formula	case	functional	remark	result
bare TiN(100)	MoCl5 adsorbed on a full inhibitor layer of benzenethiol (bound by PhSH → C6H5S* + ½ H2; 2.8 per nm²), less one molecule per cell,, 1.78 nm² cell, gas at 10 Pa	transition-state theory on optB88-vdW//r2SCAN+rVV10	not checked against measurements; the inhibitors move aside, over an unknown barrier; with estimated vibrations	log10 of the fractional coverage of physisorbed or chemisorbed intact molecules in equilibrium with the gas at 400 °C, not counting reactions 0.0
amorphous SiO2 with 4.1 OH per nm²	trichloro(cyclopentadienyl)hafnium adsorbed, 1.45 nm² cell, gas at 10 Pa	transition-state theory on HSE06-D3(BJ)//r2SCAN+rVV10	not checked against measurements; one patch of a glass that a learned potential made; the slab has a lower form	log10 of the fractional coverage of physisorbed or chemisorbed intact molecules in equilibrium with the gas at 250 °C, not counting reactions -4.8
amorphous Si3N4 surface with 4.3 NH2 nm⁻² and 4.3 NH nm⁻²	HfCl4 adsorbed on a full inhibitor layer of 1,2-ethanedithiol (bound by ethanedithiol + NH2* → C2H5S2* + NH3; 3.4 per nm²), less one molecule per cell,, 1.16 nm² slab cell, gas phase at 10 Pa	transition-state theory on HSE06-D3(BJ)//r2SCAN+rVV10	not checked against measurements; one patch of a glass that a learned potential made; the reference layer relaxed to a lower form; the slab has a lower form; with estimated vibrations	log10 of the fractional coverage of physisorbed or chemisorbed intact molecules in equilibrium with the gas at 250 °C, not counting reactions 0.0
pristine Ru(0001)	(diisopropylamino)silane adsorbed on a full inhibitor layer of butanethiol (bound by BuSH → C4H9S* + ½ H2; 5.7 per nm²), less one molecule per cell,, 1.57 nm² slab cell, gas phase at 10 Pa	transition-state theory on optB88-vdW//r2SCAN+rVV10	not checked against measurements; with estimated vibrations	log10 of the fractional coverage of physisorbed or chemisorbed intact molecules in equilibrium with the gas at 250 °C, not counting reactions -7.2
pristine W(110)	bis(ethylcyclopentadienyl)ruthenium adsorbed on a full inhibitor layer of butanal (bound by butanal → C4H7O* + ½ H2; 4.0 per nm²), less one molecule per cell,, 1.48 nm² slab cell, gas phase at 10 Pa	transition-state theory on r2SCAN+rVV10	not checked against measurements; with estimated vibrations	log10 of the fractional coverage of physisorbed or chemisorbed intact molecules in equilibrium with the gas at 250 °C, not counting reactions -5.8
(0001) face of AlN with NH2 on three quarters of the surface aluminum atoms and NH3 on the remainder, after MoOCl4 converts one N-H* site to N-MoOCl3* with loss of HCl	H2 adsorbed, 1.00 nm² slab cell, gas phase at 10 Pa	transition-state theory on rev-vdW-DF2//r2SCAN+rVV10	not checked against measurements; the polar slab has an unscreened field; the precursor's own reaction is doubtful; the reference surface relaxed to a lower form	log10 of the fractional coverage of physisorbed or chemisorbed intact molecules in equilibrium with the gas at 250 °C, not counting reactions -7.5
pristine Cu(111)	RuO4 adsorbed on a full inhibitor layer of CF3COOH (bound by CF3COOH → C2O2F3* + ½ H2; 6.1 per nm²), less one molecule per cell,, 1.48 nm² slab cell, gas phase at 10 Pa	transition-state theory on optB88-vdW//r2SCAN+rVV10	not checked against measurements; the inhibitors move aside, over an unknown barrier; with estimated vibrations	log10 of the fractional coverage of physisorbed or chemisorbed intact molecules in equilibrium with the gas at 250 °C, not counting reactions 0.0
amorphous HfO2 with 6.7 OH per nm²	(cyclopentadienyl)tris(dimethylamido)hafnium adsorbed on a full inhibitor layer of hexanethiol (bound by HexSH + OH* → C6H13S* + H2O; 4.2 per nm²), 1.19 nm² cell, gas at 10 Pa	transition-state theory on optB88-vdW//r2SCAN+rVV10	not checked against measurements; one patch of a glass that a learned potential made; with estimated vibrations	log10 of the fractional coverage of physisorbed or chemisorbed intact molecules in equilibrium with the gas at 250 °C, not counting reactions -6.8
Cu2O(100) with 5.6 bridging OH per 100 Å² (model for the native oxide on copper)	MoCl5 adsorbed on a full inhibitor layer of acetic acid (bound by AcOH + OH* → C2H3O2* + H2O; 5.6 per nm²), 1.43 nm² slab cell, gas phase at 10 Pa	transition-state theory on optB88-vdW//r2SCAN+rVV10	not checked against measurements; its electronic state is in doubt; with estimated vibrations	log10 of the fractional coverage of physisorbed or chemisorbed intact molecules in equilibrium with the gas at 400 °C, not counting reactions -6.1
amorphous TiO2 with 4.1×10¹⁴ OH/cm²	tetrakis(dimethylamido)hafnium adsorbed on a full inhibitor layer of butanethiol (bound by BuSH + OH* → C4H9S* + H2O; 2.7 per nm²), less one molecule per cell,, 1.46 nm² slab cell, gas phase at 10 Pa	transition-state theory on r2SCAN+rVV10	not checked against measurements; one patch of a glass that a learned potential made; with estimated vibrations	log10 of the fractional coverage of physisorbed or chemisorbed intact molecules in equilibrium with the gas at 250 °C, not counting reactions -1.1
hydroxylated monoclinic ZrO2(-111) with 4.5 bridging OH nm⁻²	Mo(CO)6 adsorbed, 1.33 nm² slab cell, gas phase at 10 Pa	transition-state theory on HSE06-D3(BJ)//r2SCAN+rVV10	not checked against measurements	log10 of the fractional coverage of physisorbed or chemisorbed intact molecules in equilibrium with the gas at 250 °C, not counting reactions -6.0
bare Mo(110)	CF3C2H4SH adsorbed, 1.12 nm² cell, gas at 10 Pa	transition-state theory on optB88-vdW//r2SCAN+rVV10	not checked against measurements	log10 of the fractional coverage of physisorbed or chemisorbed intact molecules in equilibrium with the gas at 250 °C, not counting reactions 0.0
amorphous Al2O3 with 7.2×10¹⁴ OH/cm²	MoCl5 adsorbed on a full inhibitor layer of (dimethylamino)trimethylsilane (bound by SiMe3(NMe2) + H* → SiC3H9* + C2H7N; 2.7 per nm²), less one molecule per cell,, 1.11 nm² slab cell, gas phase at 10 Pa	transition-state theory on rev-vdW-DF2//r2SCAN+rVV10	not checked against measurements; one patch of a glass that a learned potential made; the slab has a lower form; with estimated vibrations	log10 of the fractional coverage of physisorbed or chemisorbed intact molecules in equilibrium with the gas at 400 °C, not counting reactions -3.8
amorphous Ta2O5 with 4.7×10¹⁴ OH/cm²	HfCl4 adsorbed on a full inhibitor layer of acetylacetone (enol) (bound by Hacac + OH* → C5H7O2* + H2O; 3.1 per nm²), 1.27 nm² slab cell, gas phase at 10 Pa	transition-state theory on HSE06-D3(BJ)//r2SCAN+rVV10	not checked against measurements; one patch of a glass that a learned potential made; the slab has a lower form; with estimated vibrations	log10 of the fractional coverage of physisorbed or chemisorbed intact molecules in equilibrium with the gas at 250 °C, not counting reactions 0.0
(2×1)-reconstructed Si0.5Ge0.5(100) with each dimer atom capped by one Cl	SiH2Cl2 adsorbed, 1.22 nm² slab cell, gas phase at 10 Pa	transition-state theory on r2SCAN+rVV10	not checked against measurements; one random arrangement of the alloy	log10 of the fractional coverage of physisorbed or chemisorbed intact molecules in equilibrium with the gas at 250 °C, not counting reactions -9.8
H/Co(0001) (θ = 1 ML, fcc hollows)	HfCl4 adsorbed, 0.84 nm² slab cell, gas phase at 10 Pa	transition-state theory on optB88-vdW//r2SCAN+rVV10	not checked against measurements; another reaction may be faster	log10 of the fractional coverage of physisorbed or chemisorbed intact molecules in equilibrium with the gas at 250 °C, not counting reactions -7.7